First-principles data

HISS predicts that tin-site gold (Au_Sn) in rutile tin dioxide (M_tot = 1 μ_B at q = 0, M_tot = 2 μ_B at q = -1) (remark: the spin is unsure; such values missed their lab check) has a vertical optical ionization energy, electron to the conduction band, initial charge state -1 of 2.23 eV and a vertical photoluminescence energy for hole capture at charge -1 of 1.82 eV.